Simulation summary

[r²SCAN] TmMn2O5 (space group Pbam) (remark: 4f moments left out): largest atom-resolved magnetic moment = 3.14 Bohr magnetons, magnetization = 0.00 T, min(E_non-FM) − EFM = -33 meV per magnetic atom
[Meep, on r2SCAN+U with the gap of HSE06] V2Si2O7 (space group P-1): wire-grid PER at 193 nm = 7.2 dB, TM transmittance of the wire-grid polarizer at 193 nm = 64 %
[rev-vdW-DF2] K2PdF4 (space group C2/m): total magnetic moment per atom = 0.00 μ_B/atom
[HSE06] Cu3TaSe2S2 (space group Cmm2): total magnetic moment per atom = 0.00 μ_B/atom
[G0W0 from r2SCAN] RhSi (space group Pnma): G0W0 electron lifetime at 2 eV = 7.3 fs, G0W0 electron inelastic scattering length at 2 eV = 4.7 nm, G0W0 electron inelastic scattering length at 5 eV = 1.9 nm, G0W0 hole lifetime at 2 eV = 5.3 fs, hole λ_inel (2 eV, G₀W₀) = 1.3 nm
[Boltzmann equation in PET-MAD, on a structure that the potential relaxed and DFT didn't] Y3In2Ga3O12 (space group Ia-3d), temperature: 300: wave-like tunneling fraction of κL at 300 K from the Boltzmann transport equation with a machine learning potential = 16.54 %, Γ_4ph/Γ_total of heat-carrying modes (300 K, BTE, ML potential) = 2.8 %, phonon mean free path at 50% cumulative lattice thermal conductivity at 300 K (BTE, machine-learning potential) = 84.7 nm, κL along a at 300 K (MLIP, BTE) = 6.02 W m⁻¹ K⁻¹, lattice thermal conductivity κb at 300 K from BTE calculations with an ML potential = 6.02 W m⁻¹ K⁻¹, lattice contribution to the c-axis thermal conductivity at 300 K from Boltzmann transport theory with a machine learning potential (MLP) = 6.02 W m⁻¹ K⁻¹
[r²SCAN] LaSnSbO6 (space group P312): κL along a at 300 K (BTE, r2SCAN) = 9.41 W m⁻¹ K⁻¹, κL along b at 300 K (r2SCAN, phonon BTE) = 9.41 W m⁻¹ K⁻¹, lattice contribution to the c-axis thermal conductivity at 300 K from Boltzmann transport theory at the r2SCAN level = 6.40 W m⁻¹ K⁻¹, phonon mean free path at which the normalized cumulative κL reaches 0.5 (BTE with r2SCAN, T = 300 K) = 31.4 nm, Tr(κL)/3 of the isotopically pure material at 300 K (BTE, r2SCAN functional) = 8.46 W m⁻¹ K⁻¹, r2SCAN BTE 4ph share of heat-carrying phonon scattering at T = 300 K = 4.1 %
[r²SCAN] Cr4SnSe8 (space group F-43m): ΔEf = -0.73 eV/atom